We ran r2SCAN ΔSCF on r2SCAN+rVV10 geometries on a surface Hf atom (bonded to 6 O, and to Cl of the adsorbate; 1.6 Å below the adsorbate-free surface's top heavy atom) beside intact adsorbed SiMe3Cl on hydroxylated m-HfO<sub>2</sub>(-111) slab with 2.3 singly coordinated and 2.3 bridge-bonded OH groups per nm² of surface (coverage 0.76 per nm²) (remark: its lab check passed, but had no case like this; at best metastable, as a reacted form is lower; less sure for a transition metal in a compound) and found that its Hf 4f7/2 BE shift from the substrate signal is 0.29 eV, its initial-state component of the Hf 4f7/2 binding energy shift with respect to the substrate line is 0.23 eV and its Hf 4f7/2 XPS shift due to final-state effects, measured from the substrate's own peak is 0.06 eV.